| Compound | Space group | System | Functional | Remark | Result |
|---|---|---|---|---|---|
| tetragonal NbFeRa$_2$O$_6$ | No. 139 | - | r2SCAN | - | magnetic moment per atom 0.0 μB per atom |
| tetragonal Ag$_2$Pd$_8$As | No. 123 | - | r2SCAN | - | E$_f$ -0.2 eV atom⁻¹ |
| (121) orthorhombic Cu$_4$Tm$_3$Ge$_4$ surface | No. 71 | - | RPBE | - | dissociation barrier of adsorbed H$_2$ (RPBE) 0.63 eV; activation barrier E$_a$ for dissociating gaseous H$_2$ on the surface, calculated with the RPBE functional 0.54 eV; E$_{ads}$(dissociated H$_2$, adjacent fragments, RPBE) 0.16 eV; RPBE energy of the H$_2$ dissociation transition state relative to the gas-phase molecule and clean surface 0.54 eV; DFT-RPBE adsorption energy E$_{ad}$ of molecularly adsorbed H$_2$ -0.08 eV |
| (10-10) hexagonal TlLa$_2$ surface | No. 194 | - | PBE | - | work function Φ 3.0 eV |
| (111) L12 Pd$_3$Sc surface | No. 221 | - | learned potential, on a structure that it relaxed and DFT didn't | - | carbon adatom adsorption energy E$_{ad}$ predicted by an ML potential on its own relaxed structure 2.66 eV; energy of adsorption of CH$_3$ from a machine-learning force field (MLFF) at the MLFF-relaxed geometry 0.41 eV; MLP-predicted E$_{ad}$ of C minus that of CH$_3$ on the MLP-relaxed structure 2.25 eV |
| tetragonal CdNd$_8$S$_9$F$_8$ | No. 139 | - | r2SCAN | 4f moments left out | magnetic moment per atom 0.0 μB per atom |
| NaSi3BO8 | P-1 | - | r2SCAN | - | magnetic moment per atom 0.0 μB per atom |
| (10-10) C14 Ru$_2$Gd surface | - | - | learned potential, on a structure that it relaxed and DFT didn't | - | hydrogen adatom adsorption energy E$_{ad}$ predicted by an ML potential on its own relaxed structure -0.89 eV; energy of adsorption of CH$_3$ from a machine-learning force field (MLFF) at the MLFF-relaxed geometry -0.12 eV; MLP-predicted E$_{ad}$ of H minus that of CH$_3$ on the MLP-relaxed structure -0.77 eV |
| trigonal NbTiB$_2$S$_2$ | No. 156 | - | r2SCAN | - | crystal density 4.50 g/cm^3; cohesive energy per atom 5.99 eV atom⁻¹; N(E$_F$) 0.298 per eV per atom |
| MgCuSn | F-43m | (111) surface | r2SCAN | - | γ$_{surf}$ 1.0 J/m^2 |
| cubic Tc$_2$VTi | No. 225 | - | r2SCAN+rVV10 | - | crystal density 8.72 g/cm^3; decomposition energy ΔE$_d$ (compound minus competing phases) -14 meV atom⁻¹; cohesive energy per atom 6.29 eV atom⁻¹; N(E$_F$) 0.70 per eV per atom |
| rhombohedral MnNa$_2$TeO$_6$ | No. 146 | - | r2SCAN+U | - | crystal density 4.50 g/cm^3; decomposition energy ΔE$_d$ (compound minus competing phases) 8 meV atom⁻¹ |
| cubic ZrOS | - | - | r2SCAN | - | shear modulus of elasticity 58 GPa; elastic modulus 154 GPa |
| (201) tetragonal Th$_3$Si$_2$ surface | No. 127 | - | r2SCAN | - | work function Φ 3.3 eV |
| 10^17.24 cm⁻³ Zn-doped GaP from growth at 710 °C and anion share 0.5 | - | - | HSE (33% exact exchange) defect energies in mass action | - | log10 of the free hole concentration p in cm⁻³ 17.20; thermodynamic supersaturation -0.568 eV |
| tetragonal NbIO$_6$ | No. 113 | - | r2SCAN+rVV10 | - | crystal density 5.37 g/cm^3; decomposition energy ΔE$_d$ (compound minus competing phases) 219 meV atom⁻¹; cohesive energy per atom 4.36 eV atom⁻¹ |
| BaIr3Al3 | P4/nmm | no spin | r2SCAN | - | E$_f$ -0.8 eV atom⁻¹ |
| Mn2FeNbO6 | R3 | neutral O vacancy | r2SCAN+U | - | total magnetic moment change ΔM upon vacancy formation 2 μ_B |
| orthorhombic NiLa$_2$I | No. 62 | - | r2SCAN+rVV10 | - | atomic volume 30 Å^3/atom |
| triclinic TlEr$_3$(C$_2$O$_4$)$_2$(HPO$_3$)$_4$·8H$_2$O | No. 1 | - | HSE06 | 4f levels left out | calculated E$_{gap}$ with SO coupling 4.37 eV |
| ScAu2Ga | Fm-3m | - | r2SCAN | - | atomic volume 18 Å^3/atom |
| CsFeO2 | Fd-3m | - | two-component LDA | - | positron bulk lifetime τ$_b$ 189 ps |
| vacancy on a four-coordinated site in the polar phase of HfO$_2$ for Δμ(O) = −4.13 eV | - | - | HSE06 | - | relaxation energy of the first added electron 1.36 eV; E$_{binding}$ 0.000 eV |
| (100) monoclinic Al$_2$Cu$_2$SeS$_3$ surface | No. 6 | against: water | DD-RSH-CAM, with the vacuum from r2SCAN+rVV10 | - | ionisation energy (DD-RSH-CAM) 5.87 eV; EA (DD-RSH-CAM) 2.93 eV |